Computed values

formula	symmetry	system	functional	remark	result
TaWS3Se	Pm, #6	neutral S vacancy (site 2 of 6), cell size N_atoms = 24	r2SCAN+D3(BJ)	-	density of electronic states g(E) within roughly 0.4 eV on either side of the Fermi level 0.326 states/eV per atom
Ta4V2C3	P3m1, #156	neutral Ta self-interstitial, pure-element reservoirs, 36-atom supercell	mBEEF	doubtful: it includes the strain energy of another functional's geometry	E_f 9.13 eV